Computed values

ordered Ge0.5Sn0.5O2 [No. 14] by MACE-MPA-0 (machine-learned potential) => volume 11.1 A^3/atom
MoNbS8W2 [No. 156], neutral point defect V_S (site 8 of 8), calculated in a cell of 36 atoms by GFN1-xTB (tight binding) => average DOS within approximately ±0.4 eV of the Fermi level 0.306 states/eV per atom
zircon-type BNbO4, (110) surface, slab thickness = 6.6 Å by DFT-PBEsol => specific surface energy 1.48 J m⁻²
ordered Hf0.8Zr0.2Se2 [No. 164], point defect Sb_Se (site 3 of 5), with 3.33% antimony by r2SCAN+D3(BJ) => a-axis lattice constant 3.753 Å, unit-cell edge length c 30.92 Å, average bond length at the dopant site (3 nearest neighbors) 2.876 Å, ΔV_atom/V_atom -0.107 %